Calculated properties

| compound | symmetry | case | functional | remark | result |
|---|---|---|---|---|---|
| YSc6GaN8 | Pmm2 | neutral Sc vacancy (site 5 of 6), 32-atom cell | DFT-r2SCAN | doubtful: the moment doesn't fit the electron count, so bands are partly filled on this k-mesh | net spin moment of the cell 2.253 μB; largest spin moment on one atom 0.433 μB |
| Cd3Zn5S5Se3 | Pm | Hg substituting for Zn (site 3 of 5), 1 in 10 | DFT-HSE06 | - | theoretical widest gap near the Fermi level 1.942 eV; theoretical gap between filled and empty levels 1.942 eV |